{"formula": "manganese gallium oxide(010) surface", "sg": "C2/m", "case": "7.5 Å thick film", "xc": "BEEF-vdW", "remark": "not the ground state", "magnetization M [μB/atom]": 0.7}
{"formula": "Hf3Ta2S3Se7", "sg": "P3m1", "case": "Se-site I (site 4 of 7), 1/21 substitution", "xc": "rVV10", "ΔE_sub [eV]": 0.3}
{"formula": "cerium diphosphide(010) surface", "sg": "P2_1/c", "case": "6.2 Å thick film", "xc": "BEEF-vdW", "magnetization M [μB/atom]": 0.2}
{"formula": "InBi2Te4", "sg": "R-3m", "case": "neutral Bi interstitial, 28-atom cell, from the pure elements", "xc": "MS-B86bl", "remark": "doubtful: it includes the strain energy of another functional's geometry", "ΔE_f [eV]": 1.1}
{"formula": "TiMnGaC", "sg": "P-6m2", "case": "neutral Ti vacancy, 32-atom supercell, elemental reference states", "xc": "r2SCAN", "ΔE_f [eV]": 3.6}
{"formula": "SnSSe", "sg": "P6_3mc", "case": "2D sheet, layer count 3", "xc": "rev-vdW-DF2", "remark": "doubtful", "E_vac − E_CBM [eV]": 6.2}
{"formula": "V7Cr(100) surface", "sg": "I4/mmm", "case": "8.3 Å thick film", "xc": "PBEsol", "work function Φ [eV]": 4.9}
{"formula": "MnB2SnO6", "sg": "R-3", "case": "B-site Ga, 1/8 substitution", "xc": "PBEsol+DMFT", "maximum PM-phase persistent d-shell moment [μ_B]": 4.880, "instantaneous d-shell moment (maximum over sites) [μ_B]": 4.892}
{"formula": "4H-silver monoiodide", "case": "2D sheet, layer count 3", "xc": "HISS", "effective mass of electrons [m_e]": 0.30}
{"formula": "Ir3Co(11-20) surface", "sg": "P-6m2", "case": "6.7 Å thick film", "xc": "optB88-vdW", "work function Φ [eV]": 4.6}
{"formula": "ordered In0.75Ga0.25Se", "sg": "R3m", "case": "In-site Zn (site 2 of 3), 1/12 substitution", "xc": "LDA", "theoretical occupied-unoccupied gap [eV]": 0.000}
{"formula": "Ta3B2", "sg": "P4/mbm", "case": "P substituting for B, 1 in 12", "xc": "PBEsol", "density of states within about 0.4 eV of the Fermi energy [states/eV per atom]": 0.258}
{"formula": "TaRh2", "sg": "P6_3/mmc", "case": "neutral Ta vacancy, supercell size: 36 atoms, chemical potential limit: Rh-rich", "xc": "optPBE-vdW", "remark": "doubtful: it includes the strain energy of another functional's geometry", "ΔE_f [eV]": -1.9}
{"formula": "CrIr(110) surface", "sg": "P4/mmm", "case": "5.6 Å thick film", "xc": "PBEsol+SOC", "remark": "doubtful", "work function Φ [eV]": 5.1}
{"formula": "TaPdZn2", "sg": "P4/mmm", "xc": "r2SCAN+SOC", "V/N [A^3/atom]": 15}
{"formula": "HfIr2Ga", "sg": "Fmmm", "xc": "PET-OMat-S (machine-learned potential)", "elastic stiffness coefficient c44 [GPa]": 88.82, "ν_VRH": 0.333, "longitudinal sound velocity v_l (polycrystalline) [km s⁻¹]": 4.396, "aggregate shear-wave velocity V_S [km s⁻¹]": 2.199, "elastic-constant Debye temperature T_D [K]": 292.3}
{"formula": "YZn4Ga2(110) surface", "sg": "Cmmm", "case": "11.6 Å thick film", "xc": "r2SCAN", "work function Φ [eV]": 4.5}
{"formula": "Ag2Bi2O2SSe", "sg": "P4mm", "case": "Te substituting for S, 1 in 4", "xc": "MACE-MPA-0+D3(BJ) (machine-learned potential)", "ΔE_sub [eV]": 0.7}
{"formula": "mercury(II) sulfide", "sg": "Pnma", "xc": "rev-vdW-DF2", "m_h* (harmonic average over directions) [m_e]": 0.751, "Hill shear modulus [GPa]": 10.72, "Young's modulus E in the Hill approximation [GPa]": 27.82, "ν_VRH": 0.297}
{"formula": "YBO2Se", "sg": "Cmc2_1", "xc": "r2SCAN", "remark": "doubtful", "m_h* (harmonic average over directions) [m_e]": 0.738}
{"formula": "MgAgInSe3(010) surface", "sg": "Cm", "case": "4.2 Å thick film", "xc": "HSE06", "theoretical energy gap [eV]": 2.7}
{"formula": "Be2Cd2Zn3S7", "sg": "Cm", "xc": "HSE06", "theoretical maximum bandgap in the neighbourhood of the Fermi energy [eV]": 3.250, "theoretical occupied-unoccupied gap [eV]": 3.250}
{"formula": "Ti5C4O", "sg": "Immm", "case": "(010) surface, 8.5 Å film", "xc": "PBEsol", "density of states within about 0.2 eV of the Fermi energy [states/eV per atom]": 0.225}
{"formula": "Ge5Si2C9", "sg": "Pm", "xc": "GFN1-xTB (tight binding)", "density of states within about 0.4 eV of the Fermi energy [states/eV per atom]": 0.217}
{"formula": "Hf3Nb2Mo3C4", "sg": "P3m1", "case": "Mo-site Re (site 2 of 3), 1/12 substitution", "xc": "r2SCAN", "remark": "doubtful: the cells may differ in a second way, such as a distortion that only some of them made, so their differences needn't come from the stated change", "density of states within about 0.4 eV of the Fermi energy [states/eV per atom]": 0.635}
{"formula": "ordered PdIn0.5Al0.5", "sg": "P4/mmm", "xc": "LDA", "density of states within about 0.2 eV of the Fermi energy [states/eV per atom]": 0.342}
{"formula": "rhombohedral elemental bismuth", "sg": "R-3m", "case": "substitutional Ag impurity, 1/32 substitution", "xc": "r2SCAN", "remark": "doubtful", "ΔE_sub [eV]": 1.3}
{"formula": "Ca5Zn2Sb", "sg": "Fmmm", "case": "neutral Sb vacancy, 32-atom supercell, elemental reference states", "xc": "r2SCAN", "ΔE_f [eV]": 3.3}
{"formula": "Ba2Bi2S5", "sg": "C2/m", "xc": "MACE-MPA-0 (machine-learned potential)", "incompressibility [GPa]": 47}
{"formula": "Mg2ScZn(110) surface", "sg": "P4mm", "case": "4.4 Å thick film", "xc": "vdW-DF", "work function Φ [eV]": 2.7}
{"formula": "LiAgGa2S4", "sg": "I-4", "xc": "rSCAN", "V/N [A^3/atom]": 21}
{"formula": "Rb2CdF4", "sg": "I4/mmm", "case": "(001) surface, 13.8 Å film", "xc": "HSE06", "E_vac − E_CBM [eV]": 1.2}